Computed values

compound & space group & theory & remark & result \\
\hline
Pt4AgTiCu4 & Pmmm & DFT (r2SCAN) & - & density of states within about 0.4 eV of the Fermi level 0.490 states/eV per atom; highest zone-centre vibration of the computed cell 263.7 cm⁻¹; energy of mixing from Pt4AgCu5 and Pt4AgTi5 in the Pmmm structure -118.6 meV/atom \\
Hf2ZrCN2 & Fmmm & HLE17 & - & density of states within about 0.4 eV of the Fermi level 0.252 states/eV per atom \\
PbW$_{4}$La$_{2}$SiGe$_{2}$C$_{2}$ & I4mm & hybrid DFT (HSE06) & - & density of states within about 0.4 eV of the Fermi level 0.325 states/eV per atom; shear modulus (Hill average) 103.2 GPa; Young's modulus (Hill average) 257.4 GPa; elastic constant C11 351.1 GPa; elastic constant C12 123.4 GPa; elastic constant C13 90.55 GPa \\
cobalt(III) fluoride & R$\bar{3}$c & DFT (r2SCAN) & doubtful: the run may have ended in a false, metastable or unconverged electronic or spin state & density of states within about 0.4 eV of the Fermi level 0.345 states/eV per atom; spin polarisation near the Fermi level -89.96 % \\